Ti<sub>2</sub>InB<sub>2</sub> (P-6m2) by PBE → calculated band gap E<sub>g</sub> 0.00 eV